Simulation summary

## tetragonal TiNi2Ga (#123), -0.8% biaxial strain in the (001) plane
MS1 results
electronic density of states near the Fermi level (within about 0.2 eV): 0.699 states/eV per atom
average band velocity magnitude at E_F: 3.448 10⁵ m/s
energy difference ΔE with respect to the unstrained lattice: 0.807 meV atom⁻¹
mean in-plane stress (negative in compression): -1.234 GPa